Formula & Space group & Method & Result \\
\hline
hexagonal La7Ni3 & P63mc, #186 & DFT (r2SCAN) & lanthanum 5d occupation number per atom 2.3; band center ε_5d − E_F of occupied La states -1.39 eV; lanthanum 4f occupation number per atom 0.2; band center ε_4f − E_F of occupied La states -1.26 eV; nickel 3d occupation number per atom 8.8; band center ε_3d − E_F of occupied Ni states -2.06 eV \\
monoclinic Sr2ScSbO6 & C2/m, #12 & DFT (r2SCAN) & oxygen 2p occupation number per atom 5.2; VBM-referenced center of mass of the occupied O 2p partial DOS -1.84 eV \\
monoclinic C3H5NO3 & P21/c, #14 & r2SCAN+rVV10 & nitrogen 2p occupation number per atom 3.7; VBM-referenced center of mass of the occupied N 2p partial DOS -4.96 eV \\
trigonal CaYIrO6 & P-31c, #163 & DFT (r2SCAN) & yttrium 4d occupation number per atom 1.1; band center ε_4d − E_F of occupied Y states -3.35 eV; iridium 5d occupation number per atom 5.8; band center ε_5d − E_F of occupied Ir states -5.81 eV; oxygen 2p occupation number per atom 4.9; band center ε_2p − E_F of occupied O states -2.77 eV \\
Hf6RuRh5 & Cmmm & DFT (r2SCAN) & hafnium 5d occupation number per atom 2.8; band center ε_5d − E_F of occupied Hf states -3.32 eV; ruthenium 4d occupation number per atom 7.4; band center ε_4d − E_F of occupied Ru states -3.02 eV; rhodium 4d occupation number per atom 8.3; band center ε_4d − E_F of occupied Rh states -3.47 eV \\
trigonal RbTlPuF6 & P-31c, #163 & r2SCAN+U & rubidium 4p occupation number per atom 6.0; VBM-referenced center of mass of the occupied Rb 4p partial DOS -8.68 eV; thallium 6s occupation number per atom 1.9; VBM-referenced center of mass of the occupied Tl 6s partial DOS -2.32 eV; thallium 6p occupation number per atom 0.3; VBM-referenced center of mass of the occupied Tl 6p partial DOS -3.54 eV \\
C6H7IN2S & P-1 & r2SCAN+rVV10 & carbon 2p occupation number per atom 2.5; VBM-referenced center of mass of the occupied C 2p partial DOS -5.98 eV; hydrogen 1s occupation number per atom 0.6; VBM-referenced center of mass of the occupied H 1s partial DOS -7.37 eV; nitrogen 2p occupation number per atom 3.4; VBM-referenced center of mass of the occupied N 2p partial DOS -6.90 eV \\
triclinic Rb2Co(H2P2O7)2·2H2O & P-1, #2 & r2SCAN+U & phosphorus 3p occupation number per atom 1.1; VBM-referenced center of mass of the occupied P 3p partial DOS -6.26 eV; oxygen 2p occupation number per atom 5.0; VBM-referenced center of mass of the occupied O 2p partial DOS -3.94 eV \\
Sc2Pt3Sn & P-3m1 & DFT (r2SCAN) & tin 5p occupation number per atom 2.9; band center ε_5p − E_F of occupied Sn states -4.16 eV \\
Zr2NiAl3 & R-3m & DFT (r2SCAN) & zirconium 4d occupation number per atom 3.1; band center ε_4d − E_F of occupied Zr states -1.67 eV; nickel 3d occupation number per atom 8.8; band center ε_3d − E_F of occupied Ni states -2.02 eV; aluminum 3p occupation number per atom 2.4; band center ε_3p − E_F of occupied Al states -3.19 eV \\
tetragonal HfTi2Al5 & I4/mmm, #139 & DFT (r2SCAN) & hafnium 5d occupation number per atom 3.5; band center ε_5d − E_F of occupied Hf states -2.57 eV; titanium 3d occupation number per atom 3.0; band center ε_3d − E_F of occupied Ti states -1.45 eV; aluminum 3p occupation number per atom 2.2; band center ε_3p − E_F of occupied Al states -3.51 eV \\
monoclinic La5Ag5Zn2 & C2/m, #12 & DFT (r2SCAN) & lanthanum 5d occupation number per atom 2.4; band center ε_5d − E_F of occupied La states -1.71 eV; lanthanum 4f occupation number per atom 0.1; band center ε_4f − E_F of occupied La states -1.54 eV; silver 4d occupation number per atom 9.7; band center ε_4d − E_F of occupied Ag states -5.17 eV \\
trigonal KBaGaF6 & P312, #149 & DFT (r2SCAN) & potassium 3p occupation number per atom 6.0; VBM-referenced center of mass of the occupied K 3p partial DOS -9.04 eV; barium 5p occupation number per atom 5.9; VBM-referenced center of mass of the occupied Ba 5p partial DOS -8.58 eV; gallium 4s occupation number per atom 0.4; VBM-referenced center of mass of the occupied Ga 4s partial DOS -4.26 eV \\
monoclinic Ba2Au6GeSb & C2/m, #12 & DFT (r2SCAN) & germanium 4p occupation number per atom 3.3; band center ε_4p − E_F of occupied Ge states -3.53 eV; antimony 5s occupation number per atom 1.8; band center ε_5s − E_F of occupied Sb states -9.62 eV; antimony 5p occupation number per atom 3.9; band center ε_5p − E_F of occupied Sb states -3.46 eV \\
Tl3AsCl6 & P21/c & r2SCAN+rVV10 & chlorine 3p occupation number per atom 5.4; VBM-referenced center of mass of the occupied Cl 3p partial DOS -2.72 eV \\
rhombohedral Cs6PbF8 & R-3, #148 & DFT (r2SCAN) & cesium 5p occupation number per atom 5.9; VBM-referenced center of mass of the occupied Cs 5p partial DOS -6.44 eV; lead 6s occupation number per atom 1.9; VBM-referenced center of mass of the occupied Pb 6s partial DOS -4.63 eV; lead 6p occupation number per atom 0.7; VBM-referenced center of mass of the occupied Pb 6p partial DOS -2.93 eV \\